First-principles data

Q: What does hybrid DFT (HSE06) give for a two-dimensional crystal of TiGeTe4?
A: The calculated largest Eg near the Fermi energy is 1.065 eV and the calculated energy gap between occupied and unoccupied states is 1.065 eV.

Task: estimate the hybrid DFT (HSE06) result for NiPt4La [P6/mmm, no. 191].
Answer: DOS near EF (about ±0.4 eV) 0.539 states/eV per atom, Voigt–Reuss–Hill shear modulus 76.38 GPa, E_Hill 201.7 GPa, elastic stiffness coefficient c11 281.3 GPa, elastic stiffness coefficient c12 145.9 GPa and elastic stiffness coefficient c13 127.1 GPa

Q: What does hybrid DFT (HSE06) give for substitutional potassium on the barium site in Al2Au2MgBa [P-3m1, no. 164] (1 in 9)?
A: The substitution energy E_sub is 1.35 eV.

Q: What does DFT (r2SCAN) give for Se substituting for Te in Zr6AlTe2 [P31m] (1 in 6)?
A: The substitution energy E_sub is -0.47 eV.

Task: estimate the DFT-PBEsol result for neutral niobium on the nickel site (site 5 of 5) in Ni14CrNb [P4/mmm, no. 123] (32-atom cell).
Answer: DOS near EF (about ±0.4 eV) 1.324 states/eV per atom, spin polarization near the Fermi level 8.27 % and maximum atom-resolved spin moment 1.486 Bohr magnetons

Q: What does DFT-PBEsol give for Mg5SeS3Te [Cm]?
A: The hole eff. mass (directional harmonic avg.) is 0.817 m0 and the ΔE_mix vs. I4/m Mg5Se4Te and I4/m Mg5S4Te is 3.995 meV/atom.

Q: What does GAM give for HgCd2Te3(1 0 0) surface [Pmn2_1, no. 31] (6.9 Å film)?
A: The calculated band gap Eg is 1.19 eV.

Q: What does HSE12 give for BiCuSr(11-20) surface [P6_3/mmc, no. 194] (4.6 Å film)?
A: The calculated smallest valence-to-conduction band gap at the same k-point is 1.579 eV.

Task: estimate the DFT (r2SCAN) result for substitutional sodium on the aluminum site in θ-CuAl2 [I4/mcm, no. 140] (6.25% Na).
Answer: DOS near EF (about ±0.4 eV) 0.329 states/eV per atom

Q: What does DFT-PBEsol give for Ga2Ru2La2C [C2/m, no. 12]?
A: The E_form is -0.50 eV per atom.

Q: What does DFT (r2SCAN) give for a neutral argon interstitial defect in Ir4TiLa2P3 [P-4m2, no. 115] (30-atom cell)?
A: The largest displacement of a host atom is 1.112 angstrom.

Task: estimate the PBEsol+DMFT result for Al2Co3Ti(1 1 0) surface [P4/mmm, no. 123] (8.2 Å film).
Answer: maximum PM-phase persistent d-shell moment 0.247 Bohr magnetons, maximum instantaneous local moment of a d shell 1.609 Bohr magnetons and effective mass enhancement 1.377

Q: What does DFT (LDA) give for Mn2AlZn [P4/mmm]?
A: The calculated band gap Eg is 0.00 eV.

Q: What does PBEsol+DMFT give for SnCoHf2 [P2_1/m, no. 11]?
A: The maximum PM-phase persistent d-shell moment is 0.129 Bohr magnetons, the maximum instantaneous local moment of a d shell is 1.439 Bohr magnetons and the effective mass enhancement is 1.085.

Q: What does DFT (LDA) give for the (110) surface of Ag4Si [P-421c] (7.7 Å film) (remark: doubtful: it includes the strain energy of another functional's geometry)?
A: The E_surf is 1.20 J/m².

Task: estimate the DFT-PBEsol result for Rh3Ru(1 1 1) surface [Pm-3m, no. 221] (8.7 Å film).
Answer: electron work function 5.28 eV

Task: estimate the vdW-DF-cx result for ZnZr2N [R-3m, no. 166] (remark: doubtful: it includes the strain energy of another functional's geometry).
Answer: E_form -1.20 eV per atom

Task: estimate the OFR2 result for ZnCoRhTi(1 1 0) surface [F-43m, no. 216] (6.2 Å film).
Answer: electron work function 4.44 eV

Q: What does SevenNet-0 (machine-learned potential) give for cerium disulfide(1 0 0) surface [P4/nmm, no. 129] (8.0 Å film)?
A: The E_surf is 0.15 J/m².

Q: What does vdW-DF3-opt1 give for BiPdTe(0 0 1) surface [P2_13, no. 198] (6.6 Å film)?
A: The ionization potential (IP) is 4.75 eV.

Task: estimate the hybrid DFT (HSE06) result for substitutional silver on the zinc site (site 3 of 3) in Ga3Zn4CuLa2 [C222, no. 21] (1 in 12).
Answer: substitution energy E_sub 0.32 eV

Task: estimate the BEEF-vdW result for Ta2La3N6 [I4/mmm, no. 139].
Answer: DOS near EF (about ±0.4 eV) 0.225 states/eV per atom

Task: estimate the DFT (LDA) result for substitutional sodium on the cadmium site in SnAl2CdO6 [R3, no. 146] (1 in 7) (remark: doubtful).
Answer: total magnetization of the cell 0.000 Bohr magnetons and maximum atom-resolved spin moment 0.000 Bohr magnetons

Q: What does r2SCAN+rVV10 give for tantalum dioxide [P2_1/c, no. 14]?
A: The E_form is -2.90 eV per atom.